First-principles data

| crystal | symmetry | case | theory | remark | result |
|---|---|---|---|---|---|
| AgMn2InTe4 | I-42m | -0.75% biaxial strain in the (001) plane | GGA-PBEsol | - | maximum local spin moment 4.083 μ_B; strain energy per atom 0.406 meV/atom; average in-plane stress (σxx + σyy)/2 (tensile > 0) -0.282 GPa |
| CrSc2N3 | #12 | - | optPBE-vdW | - | maximum local spin moment 2.583 μ_B |
| VGaO3 | R-3 | - | HSE | - | maximum local spin moment 1.650 μ_B |
| ZnCoCa2O2Se2 | #156 | - | HSE | not the ground state | maximum local spin moment 2.457 μ_B |
| AlRuCl6 | #166 | -1% uniaxial strain along [0001] | r²SCAN | not the ground state | maximum local spin moment 0.752 μ_B |
| CdI2-type VI2 | - | +1.5% uniaxial strain along [1-100] | LDA | - | maximum local spin moment 2.671 μ_B; strain energy per atom 1.226 meV/atom; σ (uniaxial, tension positive) 0.884 GPa |
| Cu2SnGeO6 | Pmm2 | - | rSCAN | not the ground state | maximum local spin moment 0.675 μ_B |
| CrSbF6 | #148 | +4.5% shear strain between [1-100] and [0001] | DD-r2SCANH | - | maximum local spin moment 2.613 μ_B |